Computed values

We ran r²SCAN on the (0001) surface of BaAl2O(BO3)2 [R32] (remark: may be polar) and found that its E$_{surf}$ is 2.22 J/m². When the GaMgCuSe$_3$ (13$\bar{3}$) surface [Cc, no. 9] is calculated with r²SCAN+rVV10, the E$_{surf}$ is 0.57 J/m². We ran PBEsol on the Ir$_3$PtPb$_4$O$_{14}$ (0001) surface [R$\bar{3}$m, no. 166] and found that its E$_{surf}$ is 1.19 J/m². When the CoFe$_2$ (10$\bar{1}$0) surface [P$\bar{3}$m1, no. 164] is calculated with r²SCAN, the E$_{surf}$ is 2.86 J/m².